Simulation summary

With r²SCAN+rVV10, we obtain for hexagonal SrGa₂P₂ (P6₃/mmc) a ρ of 4.34 g cm⁻³, an energy above the convex hull of competing phases of 13 meV per atom and a cohesive energy per atom of 3.81 eV atom⁻¹.
With DFT (r2SCAN), we obtain for hexagonal ordered W₀.₅Mo₀.₅C (P6̄m2) a ρ of 12.15 g cm⁻³, an energy above the convex hull of competing phases of 2 meV per atom, a cohesive energy per atom of 7.37 eV atom⁻¹ and a D(E_F) of 0.17 per eV per atom.
With r²SCAN+D4, we obtain for tetragonal YSbTe₂ (P4/mmm) a ρ of 6.28 g cm⁻³ and a D(E_F) of 0.527 per eV per atom.
With DFT (r2SCAN), we obtain for In2VO5 (Pnma) a ρ of 6.40 g cm⁻³, an energy above the convex hull of competing phases of 9 meV per atom, a cohesive energy per atom of 5.10 eV atom⁻¹ and a D(E_F) of 0.28 per eV per atom. Measurements on it find a density of 6.52 g/cm³ (single crystal, measured density).
Calculations on BaPtBi (P-6m2) with DFT-PBEsol yield a ρ of 9.92 g cm⁻³ and a D(E_F) of 0.68 per eV per atom.
Calculations on cubic La₃Sb (Pm3̄n) with r²SCAN+rVV10 yield a ρ of 6.92 g cm⁻³, a cohesive energy per atom of 4.48 eV atom⁻¹ and a D(E_F) of 0.94 per eV per atom.
Calculations on Ho2Mg (Cmcm) with DFT (r2SCAN) yield a ρ of 6.93 g cm⁻³ and a D(E_F) of 0.96 per eV per atom.
With DFT (r2SCAN), we obtain for cubic Li₂ZnSi (F4̄3m) a ρ of 3.29 g cm⁻³ and a cohesive energy per atom of 2.61 eV atom⁻¹.
Calculations on hexagonal Mg₃Si₂O₅(OH)₄ (P6₃cm) with r²SCAN+rVV10 yield a ρ of 2.62 g cm⁻³, an energy above the convex hull of competing phases of -6 meV per atom and a cohesive energy per atom of 5.24 eV atom⁻¹. In the lab, it shows a density of 2560 kg/m³ (antigorite).
With DFT (r2SCAN), we obtain for tetragonal Y₂MgGe₂ (P4/mbm) a ρ of 5.16 g cm⁻³, a cohesive energy per atom of 4.42 eV atom⁻¹ and a D(E_F) of 0.25 per eV per atom.
Calculations on orthorhombic caesium auride (Pnma) with r²SCAN+rVV10 yield a ρ of 7.18 g cm⁻³ and a cohesive energy per atom of 2.62 eV atom⁻¹. Experiment gives CsAu (CsCl type, Pm-3m) a density of 7.065 g/cm³.
With r²SCAN+rVV10, we obtain for trigonal strontium iodate (P3̄) a ρ of 5.07 g cm⁻³, an energy above the convex hull of competing phases of 45 meV per atom and a cohesive energy per atom of 3.59 eV atom⁻¹. In experiments on Sr(IO3)2 (P-1), the density is 5.045 g/cm³ (288 K).
With r²SCAN+rVV10, we obtain for triclinic CsGeTaS₅ (P1̄) a ρ of 4.38 g cm⁻³, an energy above the convex hull of competing phases of -21 meV per atom and a cohesive energy per atom of 4.60 eV atom⁻¹. When it is measured, the density is 4.363 g/cm³ (triclinic, calculated from X-ray cell).
With r²SCAN+rVV10, we obtain for monoclinic Ba₂GeSe₄ (P2₁/m) a ρ of 5.13 g cm⁻³, an energy above the convex hull of competing phases of -47 meV per atom and a cohesive energy per atom of 4.36 eV atom⁻¹.
With DFT (r2SCAN), we obtain for hexagonal Li₂SmCuAs₂ (P6₃mc) a ρ of 5.52 g cm⁻³ and an energy above the convex hull of competing phases of 19 meV per atom.
With DFT (r2SCAN), we obtain for orthorhombic ReP (Pnma) a ρ of 13.17 g cm⁻³, an energy above the convex hull of competing phases of 65 meV per atom, a cohesive energy per atom of 5.79 eV atom⁻¹ and a D(E_F) of 0.57 per eV per atom. Experimentally, ReP (phase not stated) has a density of 12 g/cm³.